{"compound": "SrRhO6I", "space_group": "P312", "system": "Cu_i (q = 0) defect, 27-atom cell, μi = μi(pure element)", "method": "r²SCAN+rVV10", "remark": "doubtful: it includes the strain energy of another functional's geometry", "formation energy E_f [eV]": 2.4}
{"compound": "Sn3GeSi12", "space_group": "Cm", "system": "Sn_Si (q = 0) defect (site 11 of 12), 32-atom cell, μi = μi(pure element)", "method": "GGA-PBEsol", "remark": "doubtful: it relaxed to a cell whose proportions differ from the given one's by over 8%", "formation energy E_f [eV]": 0.1}
{"compound": "Pt2CuZn", "space_group": "P4/mmm", "system": "V_Pt (q = 0) defect, 32-atom cell, μi = μi(pure element)", "method": "r²SCAN", "formation energy E_f [eV]": 1.7}
{"compound": "YbIr2", "space_group": "Fd-3m", "system": "Yb_Ir (q = 0) defect, iridium-rich, 24 atoms/cell", "method": "r²SCAN", "formation energy E_f [eV]": 3.1}